With one-shot HSE06 on r2SCAN+rVV10 orbitals and geometries, we obtain for a free-standing (201) slab of antipolar orthorhombic (Pbca) Hf0.5Zr0.5O2 with 8 cation layers (indexed on a 10.0 × 5.2 × 5.1 Å cell, Hf and Zr in alternate planes, bare) (remark: not checked against measurements) a γ_surf (mean of both faces) of 1.52 J m⁻², an energy with respect to the bulk monoclinic (P21/c) phase of 497.0 meV per cation and an energy of the parent bulk crystal relative to the bulk monoclinic (P21/c) phase of 54.8 meV per cation.

Calculations on an isolated slab with 8 metal-atom layers built from bulk P42/nmc HfO2 in the (100) orientation (indexed on a 3.6 × 3.6 × 5.2 Å cell, with 1 HCl taken up on each face per 37 Å² cell) with LDA on r2SCAN+rVV10 geometries (remark: not checked against measurements) yield a γ_surf (mean of both faces, relative to the crystal and free HCl at 0 K) of 0.61 J m⁻², an E_form from bulk monoclinic P21/c and free molecular HCl at 0 K of 289.3 meV per cation and an energy of the parent bulk crystal relative to the bulk monoclinic (P21/c) phase of 114.6 meV per cation.

With PBEsol, we obtain for the Rh(335) surface (Fm-3m) (unreconstructed, vicinal to (111)) (remark: not checked against measurements) a γ_surf of 2.75 J m⁻².

With r2SCAN on r2SCAN+rVV10 geometries, we obtain for a slab model of the monoclinic ZrO2 (-111) surface (P21/c, free-standing, 5 cation layers) (with 1 × (O replaced by 2 F) on each face per 44 Å² cell) (remark: not checked against measurements) a γ_surf (mean of both faces, relative to the crystal and free HF and H2O at 0 K) of 0.27 J m⁻², a ΔE vs. bulk m-phase (P21/c) and free HF and H2O at 0 K of 73.4 meV per cation, a substitution energy per O replaced with 2 F, relative to the clean slab, with HF as reactant and H2O as by-product (negative if exothermic) of -2.424 eV and a magnitude of the vacuum-level step across the film of 0.00 eV.